At the DFT (r2SCAN) level, the (100) Ag5 Ga6 O12 surface in #82 shows a surface energy of 1.0 J/m2.